Computed values

formula & symmetry & theory & result \\
\hline
CaOs2O6 & P-31m & DFT (r2SCAN) & electrons per atom (filled shells, Os 5d) 5.3; band centre from the valence band top (filled shells, Os 5d) -4.29 eV; electrons per atom (filled shells, O 2p) 4.9; band centre from the valence band top (filled shells, O 2p) -4.22 eV \\
AlCa & Cmcm, No. 63 & DFT (r2SCAN) & electrons per atom (filled shells, Al 3p) 2.9; band centre from the Fermi level (filled shells, Al 3p) -1.73 eV \\